HSE06 hybrid DFT predicts that Ir6Y2B in Fm-3m, cubic has a mean atomic volume of 15.1 Å³ per atom.
SevenNet-0 (machine-learned potential) predicts that Pb4Ti2ZrSnO12 in Fmm2 has a mean atomic volume of 14.0 Å³ per atom.